Task: estimate the HSE06 result for pyrite-type tin dioxide [Pa-3] (+2.25% shear, axes [110] and [001]).
Answer: calculated smallest valence-to-conduction band gap at the same k-point 2.695 eV, strain energy Es 2.188 meV atom⁻¹ and shear stress 2.814 GPa
As measured, unstrained SnO2 (P42/mnm) has a band gap of 3.5 eV (approximate).

Q: What does evGW0@PBEsol give for C10H16N2O8Pd [P1] (at 1 GPa)?
A: The calculated smallest valence-to-conduction band gap at the same k-point is 5.656 eV.

Q: What does GW (G₀W₀@r2SCAN) give for orthorhombic ZnInCsSe2 [Cmme]?
A: The calculated smallest valence-to-conduction band gap at the same k-point is 0.549 eV.

Task: estimate the AM05 result for orthorhombic ScLaO2Se [Cmcm] ([100] axis strained uniaxially by +2.4%).
Answer: calculated smallest valence-to-conduction band gap at the same k-point 2.079 eV